Q: What does rev-vdW-DF2 give for atomic H coadsorbed with 8.9 preadsorbed Cl atoms per nm² on Mo(110) (supercell area of 1.12 nm²) (remark: this method missed its lab check on clean surfaces; the layer rearranges into a higher form than its reference, and a lower one may exist)?
A: The formation energy (against H2(g)) is -0.20 eV and the change in adsorption energy from the clean surface (positive if weaker) is 0.50 eV.

Task: estimate the optB88-vdW//rev-vdW-DF2 result for CH₃C(CH)C(CH₃)CHO adsorbed on the Ru(10-15) surface (remark: the same calculation in rev-vdW-DF2 missed its lab check).
Answer: formation energy (against CH4(g), H2O(g) and H2(g)) 3.95 eV

Q: What does hybrid DFT (HSE06) give for interstitial oxygen in low-density amorphous InGaZnO₄ (5.53 g/cm³) (at a site where it rests at charge 0 as a peroxide ion, with O bonded to Zn at 2.00 Å, Ga at 2.05 Å, In at 2.38 Å, and O bonded to Zn at 1.97 Å, Zn at 2.11 Å, Fermi level at the conduction band minimum, against ½O2) (remark: a learned potential made the glass; not checked against measurements, and a related check on crystals missed; one site in one model; includes a lasting rearrangement of the glass)?
A: The formation energy (charge -2) is -1.15 eV.